First-principles data

| formula | case | theory | remark | result |
|---|---|---|---|---|
| vitreous ZrO<sub>2</sub> | reaction Zr-O + HBr → Zr-Br + H-O of one molecule with one Zr-O bond, transition state for one 1.96 Å Zr–O bond chosen for a low TS energy, attacked Zr bonded to 6 O, leaving O bonded to 2 Zr with a bond angle of 146° | r2SCAN+rVV10 | a learned potential made the glass; other bonds change too | imaginary-mode wavenumber with the rest of the host held rigid 403 1/cm; r(Zr_attacked–O_leaving) 2.13 Å; distance of the molecule's bromine atom from the attacked zirconium atom 2.96 Å; d(Br_molecule–H_transferred) 1.48 Å; O···H distance (leaving atom to transferred atom) 1.64 Å |
| amorphous LaAlO3 | reaction Al-O + H2 → Al-H + H-O of one molecule with one Al-O bond, at one 1.78 Å bond picked for a low transition state, with the attacked Al bonded to 4 O, and the leaving O to 3 Al and 1 La at angles of 91°, 92° and 175° to the bond, at the transition state | r2SCAN+rVV10 | a learned potential made the glass; the attacked bond doesn't fully break | imaginary-mode wavenumber with the rest of the host held rigid 907 1/cm; r(Al_attacked–O_leaving) 1.97 Å; r(Al_attacked–H_mol) for the molecule's attacking atom 1.81 Å; distance of the transferred hydrogen from the incoming molecule's attacking hydrogen 1.03 Å; O···H distance (leaving atom to transferred atom) 1.24 Å |
| amorphous SiOCN with 11% H (modelled as Si40O40N18C10H14) | reaction Si-O + H2S → Si-SH + H-O of one molecule with one Si-O bond, at one 1.63 Å bond picked for a low transition state, with the attacked Si bonded to 4 O, and the leaving O to 2 Si at an angle of 144° to the bond, at the transition state | r2SCAN+rVV10 | the glass is a bond-switching model | imaginary-mode wavenumber with the rest of the host held rigid 536 1/cm; r(Si_attacked–O_leaving) 1.82 Å; distance of the molecule's sulfur atom from the attacked silicon atom 2.54 Å; d(S_molecule–H_transferred) 1.74 Å; O···H distance (leaving atom to transferred atom) 1.15 Å |
| amorphous SiO<sub>2</sub> containing one OH for every six silicon atoms (simulated as Si<sub>36</sub>O<sub>75</sub>H<sub>6</sub>) | reaction Si-O + CH3OH → Si-OCH3 + H-O of one molecule with one Si-O bond, transition state for one 1.63 Å Si–O bond chosen for a low TS energy, attacked Si bonded to 4 O, leaving O bonded to 2 Si with a bond angle of 138° | r2SCAN+rVV10 | the glass is a bond-switching model | imaginary-mode wavenumber with the rest of the host held rigid 640 1/cm; r(Si_attacked–O_leaving) 2.05 Å; distance of the molecule's oxygen atom from the attacked silicon atom 1.74 Å; d(O_molecule–H_transferred) 1.13 Å; O···H distance (leaving atom to transferred atom) 1.29 Å |